First-principles data

With r²SCAN, we obtain for tetragonal Ti$_{2}$MnCoPt$_{2}$Al$_{2}$ (space group No. 115) a quadrupole coupling size (Mn) of 6.30 MHz, a highest NQR line (Mn) of 1.89 MHz, a field gradient Vzz (Co) of -0.26 ×10²¹ V/m², a quadrupole coupling size (Co) of 2.62 MHz and a highest NQR line (Co) of 0.561 MHz.
With r2SCAN+SOC, we obtain for hexagonal chromium vanadium sulfide (CrV$_{3}$S$_{6}$) (space group No. 182) a magnetic anisotropy constant of -0.076 MJ/m³ and a magnetic anisotropy energy of -0.019 meV per magnetic atom.
With r2SCAN+U, we obtain for rhombohedral nickel iron rhodium oxide (Ni$_{2}$FeRhO$_{6}$) (space group No. 146) a rms displacement at 298 K (O, c) of 0.073 Å and a rms displacement at 298 K (O, perpendicular to c) of 0.069 Å.
Calculations on monoclinic scandium niobium carbide (Sc$_{5}$Nb$_{2}$C$_{5}$) (space group No. 12) with r²SCAN yield a resistivity times mean free path along worst axis of 41.7 ×10⁻¹⁶ Ω m².
Calculations on monoclinic strontium magnesium arsenide (Sr$_{2}$Mg$_{2}$As$_{3}$) (space group No. 12) with r2SCAN+SOC (remark: The undoped crystal's own electrons and holes change the coefficient by 10 μV/K or more up to 10¹⁸ per cm³ at 600 K and up to 10¹⁹ at 900 K, and the second set's often at heavier doping and lower temperature too. Those values hang on the gap, and on giving electrons and holes the same relaxation time. r2SCAN usually makes a gap too narrow. HSE06 gives these bands a gap of 1.00 eV) yield a undoped conductivity over relaxation time (300 K) of 3.7e-06 ×10¹⁸ per Ω m s.
Calculations on the 197Au Mössbauer spectrum of Nd2AuP3 (space group Pnma) with r²SCAN yield a quadrupole splitting (Au) of 3.66 mm/s, a field gradient Vzz (Au) of 33.9 ×10²¹ V/m² and a field gradient's asymmetry (Au) of 0.32.
Calculations on rhombohedral bismuth tin selenide (Bi$_{2}$SnSe$_{4}$) (space group No. 166) with r2SCAN+SOC (remark: The undoped crystal's own electrons and holes change the coefficient by 10 μV/K or more up to 10¹⁹ per cm³ at 300 K, up to 10²⁰ at 600 K and up to 10²⁰ at 900 K, and the second set's often at heavier doping and lower temperature too. Those values hang on the gap, and on giving electrons and holes the same relaxation time. r2SCAN usually makes a gap too narrow. HSE06 gives these bands a gap of 0.20 eV) yield a undoped Seebeck coefficient (300 K) of 9 μV/K.
Calculations on hexagonal intermetallic Ta$_{2}$IrGa$_{3}$ (space group No. 194) with r²SCAN yield a quadrupole coupling size (Ir) of 49.6 MHz and a highest NQR line (Ir) of 24.8 MHz.
Calculations on Mg15Mn (space group P-6m2) with r2SCAN+SOC yield a magnetic anisotropy constant of -0.014 MJ/m³.
Calculations on trigonal potassium sodium iridium fluoride (KNaIrF$_{6}$) (space group No. 149) with r²SCAN yield a sizes of spin moments (with spin-orbit coupling, Ir) of 0.07 μB and a net spin moment (with spin-orbit coupling) of 0.15 μB per formula unit.
Calculations on orthorhombic intermetallic Fe$_{6}$Ni$_{5}$Rh (space group No. 65) with r2SCAN+SOC yield an orbital moments (spins along c, Rh) of 0.037 μB and an orbital moments (spins along a, Rh) of 0.036 μB.
With r²SCAN, we obtain for the 193Ir Mössbauer spectrum of orthorhombic intermetallic BaIr$_{2}$Zn$_{3}$ (space group No. 63) a quadrupole splitting (Ir) of -5.91 mm/s, a field gradient Vzz (Ir) of -37.7 ×10²¹ V/m² and a field gradient's asymmetry (Ir) of 0.33.